First-principles data

Cs6HgC48 (space group P6/mmm) was studied in r²SCAN, where its smallest principal value of ħω_p equals 0.87 eV, its solar absorptance of a flat surface equals 53 %, its plasmonic quality factor −ε1/ε2 at 633 nm equals 1.51, its reflectance at 633 nm equals 53 %, its luminous transmittance in daylight (10 nm film) equals 94 % and its reflectance contrast between polarisations at 633 nm equals 74 points.